DFT results

Calculations on orthorhombic Au2ZnMgRb2Te4 (C222, No. 21) with MACE-MPA-0 (machine-learned potential) yield a transverse acoustic velocity vT in polycrystalline form of 0.962 km s⁻¹ and a ΘD (elastic) of 98.00 K. Calculations on monoclinic BaLi2SiSTe3 (Cm, No. 8) with r2SCAN yield a transverse acoustic velocity vT in polycrystalline form of 1.855 km s⁻¹ and a ΘD (elastic) of 199.2 K. Calculations on monoclinic CdLi2SiTe2Se2 (C2, No. 5) with PET-OMAD-S (machine-learned potential) yield a transverse acoustic velocity vT in polycrystalline form of 1.484 km s⁻¹ and a ΘD (elastic) of 167.0 K. With PBEsol, we obtain for rhombohedral Na2KCs3P3H3 (R3, No. 146) a transverse acoustic velocity vT in polycrystalline form of 1.548 km s⁻¹ and a ΘD (elastic) of 170.1 K. Calculations on monoclinic Pb8AgCuAu2Ni4 (C2/m, No. 12) with MACE-MPA-0 (machine-learned potential) yield a transverse acoustic velocity vT in polycrystalline form of 1.403 km s⁻¹ and a ΘD (elastic) of 166.6 K. Calculations on orthorhombic Zn5MgGeO8 (Immm, No. 71) with rigid-ion Morse (force field) yield a transverse acoustic velocity vT in polycrystalline form of 3.851 km s⁻¹ and a ΘD (elastic) of 595.9 K. Calculations on orthorhombic Pd3VTi5 (Fmm2, No. 42) with MACE-MPA-0 (machine-learned potential) yield a transverse acoustic velocity vT in polycrystalline form of 2.537 km s⁻¹ and a ΘD (elastic) of 339.5 K. Calculations on monoclinic Sc5SiSe2S3 (C2/m, No. 12) with MACE-MPA-0 (machine-learned potential) yield a transverse acoustic velocity vT in polycrystalline form of 3.642 km s⁻¹ and a ΘD (elastic) of 436.4 K. Calculations on orthorhombic Cd2Zn2Fr4Sb3As (Imm2, No. 44) with PET-MAD-S 1.6 (machine-learned potential) yield a transverse acoustic velocity vT in polycrystalline form of 1.400 km s⁻¹ and a ΘD (elastic) of 137.4 K. Calculations on monoclinic W2CaSrO8 (P2, No. 3) with PET-OMat-S+D3(BJ) (machine-learned potential) yield a transverse acoustic velocity vT in polycrystalline form of 2.508 km s⁻¹ and a ΘD (elastic) of 347.7 K. With r2SCAN, we obtain for monoclinic Al2Ti6PN (C2/m, No. 12) a transverse acoustic velocity vT in polycrystalline form of 4.446 km s⁻¹ and a ΘD (elastic) of 592.1 K. Calculations on orthorhombic ordered SrSe0.25Te0.75 (Cmmm, No. 65) with AM05 yield a transverse acoustic velocity vT in polycrystalline form of 2.196 km s⁻¹ and a ΘD (elastic) of 221.5 K.